rev-vdW-DF2 gives AgPdTe₄ in P3̄m1, trigonal a magnetization M of 0.00 Bohr magnetons per atom. r2SCAN gives Ag₂BeSiO₄ in Pca2₁, orthorhombic a magnetization M of 0.00 Bohr magnetons per atom.